AlInP2 (space group #115) by DFT-PBEsol => computed bandgap 1.50 eV [experimental value: Al0.5In0.5P (alloy, F-43m): smallest direct gap = 2.61 eV (film, 6e+17 carriers per cm³, p-type cladding layer in laser structure, photoreflectance)]
In2Zr2Sc4ON (space group #139) by optB86b-vdW => computed bandgap 0.00 eV
FeCaSrBaO5 (space group #44), pressurized to 4 GPa by DFT-HSE06 => computed bandgap 0.00 eV
GaNaAs (space group #12), [001]–[010] shear strain: +1.12% by DFT-HSE06 => computed bandgap 0.64 eV
Rb2ZnGeSe4 (space group I-42m), -3% biaxial strain in the (100) plane by DFT-HSE06 => computed bandgap 2.64 eV
In2AlGaP2Sb2 (space group Pm) by DFT-HSE06 => computed bandgap 0.71 eV
ZrHfO4 (space group #119), (001) biaxial strain, ε_∥ = +1.5%, ε_⊥ = 0 by DFT-r2SCAN => computed bandgap 4.46 eV
InAl5P6 (space group C222), on the lattice of InAl5As6 by DD-RSH-CAM => computed bandgap 2.67 eV
MoPAs (space group Cmc21), -2.25% biaxial strain in the (001) plane, other dimensions held by DFT-r2SCAN => computed bandgap 0.00 eV
AlB2 (space group #191), -1% strain applied along the [0001] axis by DFT-r2SCAN => computed bandgap 0.00 eV
Hg2Cl3I (space group Pmm2) by rVV10 => computed bandgap 0.60 eV
Ta2O5 (space group #65), (100)-plane biaxial strain: +2.4% by rVV10 => computed bandgap 2.26 eV [experimental value: unstrained Ta2O5 (phase not stated): band gap = 4.1 eV (approximate value)]
CuAu-ordered InCuS2, (110)-plane biaxial strain: +1.5% by DFT-HSE06 => computed bandgap 1.14 eV [experimental value: unstrained InCuS2 (I-42d): band gap = 1.57 eV]
SnGe2S5Te (space group #1), cell parameters taken from Hf2SnS5Te by HISS+SOC => computed bandgap 1.02 eV
TaOI2 (space group #12) by DD-RSH-CAM => computed bandgap 2.12 eV
Ni4CaO8 (space group #166), -1% strain applied along the [0001] axis by HISS => computed bandgap 2.28 eV